{"compound": "Pt₅P₅HS₅Cl₂", "space_group": "#7", "method": "r²SCAN", "formation energy [eV/atom]": -0.65}
{"compound": "langbeinite (K₂Mg₂(SO₄)₃)", "method": "HSE", "formation energy [eV/atom]": -2.03}
{"compound": "Cu₂NiTiO₄ (copper nickel titanium oxide)", "space_group": "#10", "method": "r²SCAN+U", "formation energy [eV/atom]": -1.75}
{"compound": "YSb3Se6", "space_group": "P21/c", "method": "r²SCAN", "formation energy [eV/atom]": -0.74}
{"compound": "Ra₂CaWO₆ (radium calcium tungsten oxide)", "space_group": "#225", "method": "r²SCAN+U", "formation energy [eV/atom]": -3.01}
{"compound": "Ba₂Sr₂Ga₃Al₃O₁₂Te", "space_group": "#195", "method": "r²SCAN", "formation energy [eV/atom]": -2.80}
{"compound": "SrO2", "space_group": "Cmce", "method": "rev-vdW-DF2", "formation energy [eV/atom]": -2.09, "measured": "SrO2 (I4/mmm): formation enthalpy -640 kJ/mol (298 K)"}
{"compound": "GaSiSbTe", "space_group": "#160", "method": "HSE06+D3", "formation energy [eV/atom]": -0.10}
{"compound": "SmCuAsO", "space_group": "#129", "method": "r²SCAN+rVV10", "formation energy [eV/atom]": -1.92}
{"compound": "CdZn₃Mn₄S₈ (cadmium zinc manganese sulfide)", "space_group": "#35", "method": "r²SCAN", "formation energy [eV/atom]": -1.02}
{"compound": "SiAs", "space_group": "#160", "method": "r²SCAN+rVV10", "formation energy [eV/atom]": -0.10}
{"compound": "KBa3Ti4H4O8", "space_group": "P4/mmm", "method": "SCAN", "formation energy [eV/atom]": -2.40}
{"compound": "Rb3MgTiBr9", "space_group": "P6322", "method": "r²SCAN", "formation energy [eV/atom]": -1.75}
{"compound": "ReB₃ (rhenium boride)", "space_group": "#164", "method": "r²SCAN", "formation energy [eV/atom]": -0.31}
{"compound": "Ta3Rh3Sb4", "space_group": "I-43d", "method": "r²SCAN", "formation energy [eV/atom]": -0.21}
{"compound": "La₄Nb₄W₅O₂₇ (lanthanum niobium tungsten oxide)", "space_group": "#123", "method": "r²SCAN", "formation energy [eV/atom]": -2.86}
{"compound": "Sc-Fe compound ScFe", "space_group": "#221", "method": "r²SCAN", "formation energy [eV/atom]": 0.11}
{"compound": "LiPt2Ag2", "space_group": "R-3m", "method": "rev-vdW-DF2", "formation energy [eV/atom]": -0.25}
{"compound": "CsSrAsSe₄", "space_group": "#62", "method": "r²SCAN+rVV10", "formation energy [eV/atom]": -1.13}
{"compound": "W3Si4O8S6", "space_group": "P-62m", "method": "r²SCAN+rVV10", "formation energy [eV/atom]": -2.10}
{"compound": "Mn3FeO4", "space_group": "C2/m", "method": "r²SCAN+U", "formation energy [eV/atom]": -1.83}
{"compound": "GeClF", "space_group": "#62", "method": "r²SCAN+D4", "formation energy [eV/atom]": -1.57}
{"compound": "Cr4Ti5GeO18", "space_group": "P1", "method": "r²SCAN+U", "formation energy [eV/atom]": -2.79}
{"compound": "As₂Te₃", "space_group": "#34", "method": "r²SCAN+rVV10", "formation energy [eV/atom]": 0.02, "measured": "As2Te3 (C2/m): formation enthalpy -37.656 kJ/mol, or -0.078056 eV/atom (298.15 K)"}
{"compound": "Be₂PH", "space_group": "#14", "method": "r²SCAN+rVV10", "formation energy [eV/atom]": -0.24}
{"compound": "ZnIn(AsO₄)F₂", "space_group": "#33", "method": "r²SCAN", "formation energy [eV/atom]": -1.93}
{"compound": "ordered Mg₀.₅Cd₀.₅S", "space_group": "#115", "method": "r²SCAN", "formation energy [eV/atom]": -1.23}
{"compound": "BaS₈ (barium sulfide)", "space_group": "#5", "method": "r²SCAN", "formation energy [eV/atom]": -0.48}
{"compound": "ZnSi4C3N2", "space_group": "Cmc21", "method": "r²SCAN", "formation energy [eV/atom]": -0.53}
{"compound": "LiSr₃CeMgCd₄As₇", "space_group": "#160", "method": "GGA-PBEsol", "formation energy [eV/atom]": -0.78}
{"compound": "MgSn₃Ge₄Te₈", "space_group": "#160", "method": "r²SCAN+rVV10", "formation energy [eV/atom]": -0.22}
{"compound": "CaAl2Ge2As2", "space_group": "R-3m", "method": "r²SCAN+rVV10", "formation energy [eV/atom]": -0.62}